Calculated properties

formula & system & functional & remark & C_Q (e²qQ/h) of ¹⁷O [MHz] \\
\hline
InGaZnO$_4$ in the amorphous phase & O atom (bonded to 3 In at 2.07 to 2.21 Å), quenched structure 6, no defects & HSE06 on r²SCAN geometries & such values missed their lab check; a learned potential made the glass & 4.55 \\